Simulation summary

With PET-OMat-S (machine-learned potential), we obtain for AsLi$_2$PSr$_2$ (P-6m2, No. 187) a volume of 23.2 Å³/atom.

Calculations on HfO$_6$Pb$_2$Zr (P1, No. 1) (under an applied pressure of 1.5 GPa) with r2SCAN yield a volume of 14.3 Å³/atom.

Calculations on CdHgC4N4S4 (I-4) with OFR2 yield a volume of 19.0 Å³/atom.

Calculations on magnesium zirconate (MgZrO$_3$) (R3c, No. 161) with SG4 yield a volume of 11.4 Å³/atom.

Calculations on ordered Mg$_{0.5}$Zn$_{0.5}$O (Cmmm, No. 65) with r2SCAN yield a volume of 12.3 Å³/atom.

With MACE-MPA-0 (machine-learned potential), we obtain for HgSnYb (P6$_3$mc, No. 186) a volume of 25.9 Å³/atom.

With r2SCAN0+SOC, we obtain for AlAs$_5$B$_2$Ga$_2$ (R3m, No. 160) a volume of 18.8 Å³/atom.

With SevenNet-0 (machine-learned potential), we obtain for Gd3ScO (Pm-3m) (at 3 GPa) (remark: not the ground state) a volume of 22.9 Å³/atom.